Relaxed structures from a DFT study of the reaction CH3* + H* → CH4(g) (recombinative desorption) at two top atoms that face each other across a trough (Ge-CH3 and Ge-H) on otherwise H-covered Ge(110)

They can include metastable forms and reference structures, such as a clean host or a free molecule. Learned potentials proposed many of the starting structures, and made any amorphous part.

A slab (CGe60H26), relaxed in r2SCAN+rVV10 with the first 24 atoms held:
87
Lattice="12.0007 0 0 0 11.3144 0 0 0 27.5" pbc="T T F"
H 0 0.889 6
H 4 0.889 6
H 8.001 0.889 6
H 2 3.354 6
H 6 3.354 6
H 10.001 3.354 6
H 0 6.546 6
H 4 6.546 6
H 8.001 6.546 6
H 2 9.011 6
H 6 9.011 6
H 10.001 9.011 6
Ge 0 0 7.257
Ge 4 0 7.257
Ge 8.001 0 7.257
Ge 2 4.243 7.257
Ge 6 4.243 7.257
Ge 10.001 4.243 7.257
Ge 0 5.657 7.257
Ge 4 5.657 7.257
Ge 8.001 5.657 7.257
Ge 2 9.9 7.257
Ge 6 9.9 7.257
Ge 10.001 9.9 7.257
Ge 0 1.415 9.236
Ge 4 1.415 9.237
Ge 8 1.415 9.236
Ge 2.001 2.828 9.236
Ge 5.999 2.828 9.236
Ge 10 2.827 9.236
Ge 0.001 7.073 9.235
Ge 4 7.072 9.24
Ge 7.999 7.073 9.235
Ge 2.001 8.484 9.236
Ge 5.999 8.485 9.236
Ge 10.001 8.483 9.235
Ge 2.002 4.244 11.226
Ge 5.998 4.244 11.226
Ge 10 4.249 11.223
Ge 0.002 5.66 11.227
Ge 4 5.662 11.239
Ge 7.998 5.661 11.227
Ge 2 9.896 11.23
Ge 5.999 9.896 11.23
Ge 10 9.896 11.226
Ge -0.001 11.312 11.225
Ge 4 11.311 11.226
Ge 8.001 11.311 11.225
Ge 4 1.409 13.219
Ge 8.005 1.421 13.208
Ge 11.995 1.421 13.209
Ge 2 2.823 13.213
Ge 6 2.822 13.212
Ge 10 2.838 13.213
Ge 0 7.071 13.224
Ge 4 7.062 13.249
Ge 7.999 7.071 13.224
Ge 2.002 8.483 13.227
Ge 5.997 8.483 13.227
Ge 10 8.485 13.222
Ge 8.008 0.002 15.183
Ge 11.992 0.003 15.183
Ge 2.009 4.249 15.182
Ge 5.99 4.248 15.18
Ge 10 4.259 15.193
Ge 0.006 5.633 15.19
Ge 4 5.649 15.244
Ge 7.993 5.633 15.19
Ge 1.985 9.93 15.189
Ge 6.015 9.93 15.189
Ge 10 9.923 15.188
Ge 4 11.298 15.198
H 4 0.884 16.448
H 8.009 0.898 16.436
H 11.991 0.898 16.437
H 1.989 3.353 16.438
H 6.009 3.352 16.436
H 10 3.356 16.442
H 0.009 6.53 16.444
H 7.989 6.53 16.444
H 10.001 9.035 16.447
H 1.949 9.048 16.452
H 6.051 9.049 16.452
H 4 7.775 16.687
C 4.002 6.711 16.913
H 3.114 6.471 17.498
H 4.893 6.473 17.494

A slab (Ge60H22), relaxed in r2SCAN+rVV10 with the first 24 atoms held:
82
Lattice="12.0007 0 0 0 11.3144 0 0 0 27.5" pbc="T T F"
H 0 0.889 6
H 4 0.889 6
H 8.001 0.889 6
H 2 3.354 6
H 6 3.354 6
H 10.001 3.354 6
H 0 6.546 6
H 4 6.546 6
H 8.001 6.546 6
H 2 9.011 6
H 6 9.011 6
H 10.001 9.011 6
Ge 0 0 7.257
Ge 4 0 7.257
Ge 8.001 0 7.257
Ge 2 4.243 7.257
Ge 6 4.243 7.257
Ge 10.001 4.243 7.257
Ge 0 5.657 7.257
Ge 4 5.657 7.257
Ge 8.001 5.657 7.257
Ge 2 9.9 7.257
Ge 6 9.9 7.257
Ge 10.001 9.9 7.257
Ge 4 1.409 9.243
Ge 8.005 1.413 9.239
Ge 11.996 1.409 9.241
Ge 1.999 2.818 9.227
Ge 5.999 2.82 9.23
Ge 10.003 2.827 9.236
Ge 0.001 7.071 9.237
Ge 3.997 7.087 9.227
Ge 8.003 7.07 9.239
Ge 1.994 8.492 9.243
Ge 6.005 8.487 9.237
Ge 10.002 8.488 9.241
Ge 0.011 0.001 11.235
Ge 7.999 0 11.23
Ge 1.988 4.235 11.221
Ge 6.006 4.236 11.227
Ge 10.008 4.23 11.236
Ge 3.996 5.631 11.199
Ge 8.01 5.649 11.23
Ge 11.997 5.662 11.232
Ge 5.999 9.9 11.228
Ge 10.006 9.895 11.242
Ge 3.99 11.305 11.231
Ge 1.994 9.882 11.254
Ge 8.014 1.398 13.24
Ge 2.003 2.776 13.178
Ge 5.977 2.78 13.188
Ge 10.02 2.8 13.224
Ge 0.029 7.093 13.21
Ge 8.007 7.076 13.212
Ge 3.966 7.155 13.165
Ge 6.02 8.498 13.229
Ge 10.011 8.49 13.244
Ge 3.988 1.351 13.268
Ge 11.999 1.35 13.278
Ge 1.975 8.581 13.333
Ge 3.989 5.48 14.888
Ge 1.954 4.232 15.18
Ge 6.032 4.241 15.185
Ge 10.004 4.235 15.189
Ge 8.022 5.644 15.182
Ge 11.979 5.656 15.178
Ge 5.97 9.933 15.198
Ge 10.039 9.931 15.21
Ge 0.131 11.198 15.242
Ge 3.88 11.199 15.232
Ge 8.004 11.272 15.203
Ge 2.013 9.605 15.596
H 4.024 0.86 16.425
H 7.999 0.879 16.44
H 11.99 0.86 16.435
H 2.07 3.342 16.428
H 5.922 3.357 16.439
H 6.019 8.974 16.408
H 9.978 8.994 16.434
H 10.002 3.364 16.458
H 0.01 6.508 16.458
H 7.995 6.507 16.456

A slab (Ge60H22), relaxed in r2SCAN+rVV10 with the first 24 atoms held:
82
Lattice="12.0007 0 0 0 11.3144 0 0 0 27.5" pbc="T T F"
H 0 0.889 6
H 4 0.889 6
H 8.001 0.889 6
H 2 3.354 6
H 6 3.354 6
H 10.001 3.354 6
H 0 6.546 6
H 4 6.546 6
H 8.001 6.546 6
H 2 9.011 6
H 6 9.011 6
H 10.001 9.011 6
Ge 0 0 7.257
Ge 4 0 7.257
Ge 8.001 0 7.257
Ge 2 4.243 7.257
Ge 6 4.243 7.257
Ge 10.001 4.243 7.257
Ge 0 5.657 7.257
Ge 4 5.657 7.257
Ge 8.001 5.657 7.257
Ge 2 9.9 7.257
Ge 6 9.9 7.257
Ge 10.001 9.9 7.257
Ge 0.001 1.423 9.23
Ge 4.002 1.425 9.228
Ge 7.998 1.415 9.236
Ge 2 2.834 9.243
Ge 6.005 2.833 9.241
Ge 9.996 2.83 9.239
Ge 4.006 7.065 9.244
Ge 7.999 7.069 9.241
Ge 11.996 7.071 9.237
Ge 2.004 8.47 9.227
Ge 5.999 8.486 9.236
Ge 9.998 8.487 9.239
Ge 4.013 0.008 11.221
Ge 7.993 0.012 11.236
Ge 11.995 0.007 11.227
Ge 5.99 4.242 11.235
Ge 10.002 4.244 11.229
Ge 2.011 4.252 11.231
Ge 0.001 5.658 11.228
Ge 7.995 5.662 11.242
Ge 2.005 9.926 11.2
Ge 6.004 9.895 11.232
Ge 9.991 9.908 11.23
Ge 4.006 5.675 11.255
Ge 7.982 1.443 13.223
Ge 0.023 1.463 13.189
Ge 3.997 1.466 13.178
Ge 9.987 2.845 13.239
Ge 7.991 7.068 13.244
Ge 11.982 7.059 13.229
Ge 2.034 8.403 13.167
Ge 5.971 8.465 13.211
Ge 9.994 8.481 13.212
Ge 2.013 2.892 13.267
Ge 6.002 2.892 13.277
Ge 4.026 6.977 13.334
Ge 2.011 10.072 14.895
Ge 4.045 0.01 15.179
Ge 7.997 0.008 15.189
Ge 11.97 0.002 15.184
Ge 9.998 4.284 15.203
Ge 2.119 4.356 15.233
Ge 5.872 4.358 15.243
Ge 0.03 5.625 15.199
Ge 7.964 5.626 15.21
Ge 6.022 9.903 15.178
Ge 9.98 9.913 15.182
Ge 3.988 5.948 15.596
H 0.078 0.886 16.438
H 3.93 0.902 16.427
H 1.973 3.381 16.425
H 6.016 3.381 16.435
H 10.003 3.362 16.439
H 8.025 6.562 16.435
H 11.982 6.583 16.408
H 8 0.879 16.458
H 5.989 9.051 16.458
H 10.006 9.051 16.455

A slab (Ge60H24), relaxed in r2SCAN+rVV10 with the first 24 atoms held:
84
Lattice="12.0007 0 0 0 11.3144 0 0 0 27.5" pbc="T T F"
H 0 0.889 6
H 4 0.889 6
H 8.001 0.889 6
H 2 3.354 6
H 6 3.354 6
H 10.001 3.354 6
H 0 6.546 6
H 4 6.546 6
H 8.001 6.546 6
H 2 9.011 6
H 6 9.011 6
H 10.001 9.011 6
Ge 0 0 7.257
Ge 4 0 7.257
Ge 8.001 0 7.257
Ge 2 4.243 7.257
Ge 6 4.243 7.257
Ge 10.001 4.243 7.257
Ge 0 5.657 7.257
Ge 4 5.657 7.257
Ge 8.001 5.657 7.257
Ge 2 9.9 7.257
Ge 6 9.9 7.257
Ge 10.001 9.9 7.257
Ge 0 1.415 9.237
Ge 4 1.415 9.236
Ge 8 1.415 9.236
Ge 2 2.827 9.236
Ge 6 2.827 9.236
Ge 10.001 2.827 9.236
Ge 0 7.073 9.237
Ge 4 7.073 9.236
Ge 8 7.073 9.236
Ge 2 8.485 9.236
Ge 6 8.484 9.236
Ge 10 8.485 9.236
Ge 0 -0.001 11.228
Ge 4 -0.001 11.228
Ge 8.001 0 11.228
Ge 2 4.241 11.229
Ge 6.001 4.241 11.227
Ge 10.001 4.241 11.228
Ge 0 5.657 11.228
Ge 4 5.657 11.227
Ge 8.001 5.657 11.227
Ge 2 9.898 11.229
Ge 6.001 9.899 11.228
Ge 10.001 9.899 11.228
Ge 0.001 1.412 13.223
Ge 4 1.411 13.222
Ge 8.001 1.413 13.222
Ge 2.001 2.826 13.221
Ge 6 2.826 13.22
Ge 10.002 2.826 13.221
Ge 0 7.071 13.221
Ge 4.001 7.071 13.22
Ge 8.001 7.07 13.221
Ge 2 8.484 13.222
Ge 6.001 8.484 13.221
Ge 10.001 8.484 13.221
Ge 2.001 4.257 15.193
Ge 6 4.256 15.191
Ge 10.002 4.256 15.192
Ge 0.001 5.641 15.193
Ge 4.001 5.641 15.192
Ge 8.001 5.639 15.191
Ge 2.001 9.909 15.198
Ge 6.001 9.913 15.193
Ge 10.001 9.914 15.194
Ge 0.002 11.295 15.194
Ge 4 11.295 15.194
Ge 8.001 11.297 15.193
H 0.001 0.876 16.448
H 4.001 0.877 16.447
H 8.002 0.878 16.447
H 2.001 3.36 16.446
H 6 3.36 16.444
H 10.002 3.36 16.446
H 0.001 6.537 16.446
H 4.001 6.537 16.446
H 8 6.536 16.444
H 6.001 9.018 16.447
H 10.002 9.018 16.448
H 2.001 9.013 16.452

A slab (CGe60H28), relaxed in r2SCAN+rVV10 with the first 24 atoms held:
89
Lattice="12.0007 0 0 0 11.3144 0 0 0 27.5" pbc="T T F"
H 0 0.889 6
H 4 0.889 6
H 8.001 0.889 6
H 2 3.354 6
H 6 3.354 6
H 10.001 3.354 6
H 0 6.546 6
H 4 6.546 6
H 8.001 6.546 6
H 2 9.011 6
H 6 9.011 6
H 10.001 9.011 6
Ge 0 0 7.257
Ge 4 0 7.257
Ge 8.001 0 7.257
Ge 2 4.243 7.257
Ge 6 4.243 7.257
Ge 10.001 4.243 7.257
Ge 0 5.657 7.257
Ge 4 5.657 7.257
Ge 8.001 5.657 7.257
Ge 2 9.9 7.257
Ge 6 9.9 7.257
Ge 10.001 9.9 7.257
Ge 0 1.416 9.236
Ge 4 1.416 9.236
Ge 8.001 1.416 9.236
Ge 2 2.827 9.236
Ge 6.001 2.828 9.237
Ge 10.001 2.828 9.236
Ge 0 7.073 9.236
Ge 4.001 7.073 9.235
Ge 8.001 7.073 9.236
Ge 2.001 8.485 9.236
Ge 6.001 8.485 9.236
Ge 10.001 8.485 9.236
Ge 0 0.002 11.228
Ge 4.001 0.002 11.228
Ge 8.001 0.003 11.228
Ge 2.001 4.242 11.227
Ge 6.001 4.242 11.229
Ge 10.001 4.243 11.228
Ge 0.001 5.658 11.227
Ge 4.001 5.657 11.226
Ge 8.001 5.658 11.228
Ge 2.001 9.901 11.227
Ge 6.001 9.901 11.226
Ge 10.001 9.901 11.227
Ge 0.001 1.417 13.221
Ge 4.001 1.416 13.223
Ge 8 1.417 13.222
Ge 2.001 2.83 13.222
Ge 6 2.832 13.226
Ge 10 2.83 13.222
Ge 0.001 7.072 13.22
Ge 4 7.073 13.216
Ge 8.001 7.073 13.221
Ge 2.001 8.486 13.219
Ge 6.001 8.486 13.217
Ge 10.001 8.487 13.22
Ge 2.001 4.262 15.192
Ge 5.998 4.264 15.198
Ge 10 4.262 15.194
Ge 0.001 5.643 15.192
Ge 3.999 5.648 15.19
Ge 8 5.646 15.195
Ge 2.002 9.915 15.191
Ge 6.003 9.915 15.189
Ge 10.002 9.917 15.192
Ge 0.002 11.301 15.192
Ge 4.002 11.298 15.193
Ge 8.002 11.3 15.192
H 0.002 0.883 16.445
H 4.003 0.876 16.45
H 8 0.881 16.446
H 2.003 3.367 16.447
H 10 3.365 16.447
H 0.001 6.542 16.444
H 8.001 6.544 16.447
H 3.994 6.552 16.436
H 2.002 9.017 16.443
H 6.005 9.014 16.439
H 10.002 9.02 16.445
H 5.998 3.369 16.451
H 5.948 7.42 18.603
H 4.346 8.185 18.57
H 4.52 6.512 19.143
C 4.989 7.493 19.112
H 5.141 7.856 20.126

A slab (CGe60H26), relaxed in r2SCAN+rVV10 with the first 24 atoms held:
87
Lattice="12.0007 0 0 0 11.3144 0 0 0 27.5" pbc="T T F"
H 0 0.889 6
H 4 0.889 6
H 8.001 0.889 6
H 2 3.354 6
H 6 3.354 6
H 10.001 3.354 6
H 0 6.546 6
H 4 6.546 6
H 8.001 6.546 6
H 2 9.011 6
H 6 9.011 6
H 10.001 9.011 6
Ge 0 0 7.257
Ge 4 0 7.257
Ge 8.001 0 7.257
Ge 2 4.243 7.257
Ge 6 4.243 7.257
Ge 10.001 4.243 7.257
Ge 0 5.657 7.257
Ge 4 5.657 7.257
Ge 8.001 5.657 7.257
Ge 2 9.9 7.257
Ge 6 9.9 7.257
Ge 10.001 9.9 7.257
Ge 3.997 1.415 9.238
Ge 7.998 1.415 9.236
Ge 11.997 1.415 9.237
Ge 1.997 2.826 9.237
Ge 5.998 2.827 9.237
Ge 9.997 2.827 9.236
Ge 3.997 7.074 9.231
Ge 7.997 7.072 9.236
Ge 11.998 7.071 9.236
Ge 1.997 8.483 9.234
Ge 5.997 8.485 9.236
Ge 9.998 8.484 9.236
Ge 3.995 0 11.233
Ge 7.994 0.002 11.227
Ge 1.995 4.24 11.231
Ge 5.994 4.243 11.231
Ge 9.997 4.241 11.227
Ge 3.995 5.654 11.222
Ge 7.996 5.659 11.23
Ge 11.995 5.657 11.229
Ge 1.994 9.903 11.226
Ge 5.996 9.899 11.228
Ge 9.994 9.897 11.229
Ge 11.995 11.312 11.23
Ge 3.993 1.413 13.229
Ge 7.993 1.415 13.223
Ge 11.994 1.406 13.226
Ge 1.994 2.824 13.227
Ge 5.992 2.836 13.23
Ge 9.992 2.827 13.224
Ge 3.99 7.073 13.223
Ge 7.992 7.073 13.222
Ge 11.995 7.071 13.219
Ge 1.994 8.484 13.231
Ge 5.991 8.485 13.218
Ge 9.994 8.484 13.222
Ge 1.999 4.274 15.203
Ge 5.976 4.284 15.212
Ge 9.99 4.258 15.192
Ge 7.992 5.645 15.194
Ge 11.989 5.642 15.19
Ge 3.982 5.682 15.219
Ge 1.998 9.872 15.234
Ge 5.996 9.911 15.192
Ge 9.992 9.914 15.194
Ge 0.006 11.276 15.208
Ge 3.984 11.279 15.208
Ge 7.993 11.297 15.192
H 7.993 0.881 16.443
H 11.985 0.876 16.449
H 1.989 3.369 16.449
H 9.988 3.36 16.444
H 8.013 6.549 16.443
H 11.981 6.548 16.437
H 6.009 9.002 16.435
H 9.974 9.012 16.443
H 4.003 0.876 16.451
H 5.99 3.374 16.456
H 5.972 6.711 18.235
H 4.388 7.515 18.279
C 5.042 6.812 18.792
H 4.551 5.843 18.861
H 5.258 7.18 19.792
